orthorhombic CdMg2CaO4 (Cmmm), -3% biaxial strain parallel to (001); GGA-PBEsol (remark: without LO-TO splitting); highest zone-center phonon frequency: 599 cm⁻¹
hexagonal Ti2Se (P63/mmc), constrained to the Hf2Se lattice; GGA-PBEsol (remark: without LO-TO splitting); highest zone-center phonon frequency: 230 cm⁻¹